First-principles data

At the r2SCAN+rVV10 level, Cu2MgSiSe2Te2 (C2) shows a calculated smallest direct gap of 1.219 eV.
According to GGA-PBEsol, tetragonal O1 Te1 Zr1 (No. 129) has a calculated smallest direct gap of 0.745 eV.